At the harmonic transition-state theory on RPBE//rev-vdW-DF2 level, cleavage of NH2* into NH* and H* on Ru(10-15) with 8.9 NH per nm² preadsorbed (1.35 nm² surface supercell) shows a log10 k_f(200 °C) in s⁻¹ of -3.5, a log10 k_f(300 °C) in s⁻¹ of -0.4 and a log10 k_f(400 °C) in s⁻¹ of 1.8.
At the harmonic transition-state theory on optB88-vdW//rev-vdW-DF2 level, the reaction NH2NH* → NH2N* + H* on Ir(100) (remark: the same calculation in rev-vdW-DF2 missed its lab check on barriers) shows a log10 k_f(200 °C) in s⁻¹ of 4.4, a log10 k_f(300 °C) in s⁻¹ of 6.1, a log10 k_f(400 °C) in s⁻¹ of 7.4 and a base-10 logarithm of the per-site reverse rate constant in s⁻¹ at 300 °C and unit coverages of 2.6.
At the harmonic transition-state theory on rev-vdW-DF2 level, the reaction CH3CH2OH* → CH3CHOH* + H* on Mo(110) precovered with 2.3 (Cp) per nm² (1.75 nm² cell) (remark: this method missed its lab check on clean surfaces' barriers) shows a log10 k_f(200 °C) in s⁻¹ of 5.1, a log10 k_f(300 °C) in s⁻¹ of 6.3, a log10 k_f(400 °C) in s⁻¹ of 7.2 and a base-10 logarithm of the per-site reverse rate constant in s⁻¹ at 300 °C and unit coverages of 1.9.
According to harmonic transition-state theory on RPBE//rev-vdW-DF2, the reaction Rh(acac)(cod)* + H* → Rh(cod)* + Hacac* on Rh(211) precovered with 11.2 H per nm² (1.78 nm² cell, Hacac: acetylacetone (enol), acac: acetylacetonate, cod: 1,5-cyclooctadiene) (remark: the barrier may be too high, as the path starts above the reactants' lowest state; the barrier may be too low, as DFT didn't follow the whole path; DFT didn't follow the whole path; may be too fast, as any rise to the separated fragments isn't counted) has a log10(k_f/s⁻¹) at 200 °C, per site at unit coverages of 4.7, a log10(k_f/s⁻¹) at 300 °C, per site at unit coverages of 6.2 and a log10(k_f/s⁻¹) at 400 °C, per site at unit coverages of 7.2.
At the harmonic transition-state theory on r2SCAN+rVV10//rev-vdW-DF2 level, RuCl2(CO)2* → RuCl2(CO)* + CO* on Al/Ru-terminated RuAl(110) (remark: the same calculation in rev-vdW-DF2 missed its lab check on barriers; an earlier saddle may be higher; the slab's lower magnetic state isn't used) shows a log10 k_f(200 °C) in s⁻¹ of 8.6, a log10 k_f(300 °C) in s⁻¹ of 9.3, a log10 k_f(400 °C) in s⁻¹ of 9.9 and a base-10 logarithm of the per-site reverse rate constant in s⁻¹ at 300 °C and unit coverages of 9.6.